Simulation summary

When a (0 1 0)-oriented surface of Ge2Si2C [Cm] (d_slab = 7.2 Å) is calculated with r2SCAN, the average nearest-neighbour interatomic distance is 2.022 Å, the slab thickness d between the centres of the outermost atoms is 6.321 Å and the closest atom–atom distance is 1.781 Å.
We ran PBEsol on a thin (110)-oriented layer of WCu4Al3 (approx. thickness 8 Å, Ta instead of the outermost Al) and found that its average nearest-neighbour interatomic distance is 2.498 Å, its z_max − z_min of the atomic positions is 6.446 Å and its nearest-neighbour distance from a substitution site to the rest of the slab is 2.556 Å.
When a (1 0 0)-oriented surface of Zr8Au [I4/mmm] (d_slab = 9.5 Å) is calculated with r2SCAN, the average nearest-neighbour interatomic distance is 2.975 Å, the slab thickness d between the centres of the outermost atoms is 7.811 Å and the closest atom–atom distance is 2.767 Å.
We ran r2SCAN on a (1 1 0)-oriented surface of TiFe2Ga [Fm-3m] (d_slab = 4.1 Å) and found that its average nearest-neighbour interatomic distance is 2.419 Å, its slab thickness d between the centres of the outermost atoms is 2.643 Å and its closest atom–atom distance is 2.401 Å.
When a (1 1 0)-oriented surface of LiZrPtGa [F-43m] (d_slab = 8.9 Å) is calculated with r2SCAN, the average nearest-neighbour interatomic distance is 2.624 Å, the slab thickness d between the centres of the outermost atoms is 9.449 Å and the closest atom–atom distance is 2.545 Å.
When a 2D form of Hf2TiSe6 [P-31m] (4-layer) is calculated with HSE06+D3, the average nearest-neighbour interatomic distance is 2.586 Å, the z_max − z_min of the atomic positions is 22.03 Å and the average spacing between adjacent layers is 6.314 Å.
When a (1 1 0)-oriented surface of Mg2Y3 [P4/mmm] (d_slab = 10.4 Å) is calculated with r2SCAN, the average nearest-neighbour interatomic distance is 3.260 Å, the slab thickness d between the centres of the outermost atoms is 8.171 Å and the closest atom–atom distance is 3.214 Å.
We ran r2SCAN on a (1 1 0)-oriented surface of HfTa5Mo4 [P4/mmm] (d_slab = 6.8 Å) and found that its average nearest-neighbour interatomic distance is 2.726 Å, its slab thickness d between the centres of the outermost atoms is 4.571 Å and its closest atom–atom distance is 2.624 Å.
We ran r2SCAN on a (1 1 0)-oriented surface of Li2CaGe [Fm-3m] (d_slab = 11.6 Å) and found that its average nearest-neighbour interatomic distance is 2.716 Å, its slab thickness d between the centres of the outermost atoms is 10.87 Å and its closest atom–atom distance is 2.493 Å.
When a (11-20)-oriented surface of Zr3NbN4 [R-3m] (d_slab = 6.4 Å) is calculated with r2SCAN, the average nearest-neighbour interatomic distance is 2.138 Å, the slab thickness d between the centres of the outermost atoms is 4.839 Å and the closest atom–atom distance is 2.080 Å.
We ran r2SCAN on a (1 0 0)-oriented surface of AgCuAl [I4mm] (d_slab = 7.8 Å) and found that its average nearest-neighbour interatomic distance is 2.546 Å, its slab thickness d between the centres of the outermost atoms is 6.264 Å and its closest atom–atom distance is 2.449 Å.
We ran r2SCAN on a (1 0 0)-oriented surface of Rh5Ge2Si [Pbam] (d_slab = 13.4 Å) and found that its average nearest-neighbour interatomic distance is 2.417 Å, its slab thickness d between the centres of the outermost atoms is 12.34 Å and its closest atom–atom distance is 2.322 Å.
We ran r2SCAN+D3(BJ) on a sheet of HfTi2VSe8 [P2/m] (1 layer) and found that its average nearest-neighbour interatomic distance is 2.549 Å, its z_max − z_min of the atomic positions is 3.111 Å, its unit cell dimension a is 6.161 Å and its b-axis lattice constant is 7.127 Å.
When a (0 0 1)-oriented surface of Hf6Fe5Co [Immm] (d_slab = 19.8 Å) is calculated with PBEsol, the average nearest-neighbour interatomic distance is 2.636 Å, the slab thickness d between the centres of the outermost atoms is 17.63 Å and the closest atom–atom distance is 2.505 Å.
When the (010) surface of Sc4S5Se [C2/m] (7.4 Å film) is calculated with HSE06, the average nearest-neighbour interatomic distance is 2.459 Å, the slab thickness d between the centres of the outermost atoms is 6.686 Å and the closest atom–atom distance is 2.358 Å.
When a (1 0 0)-oriented surface of SrPdAuSn2 [P4/nmm] (d_slab = 4.7 Å) is calculated with r2SCAN, the average nearest-neighbour interatomic distance is 2.770 Å, the slab thickness d between the centres of the outermost atoms is 2.894 Å and the closest atom–atom distance is 2.645 Å.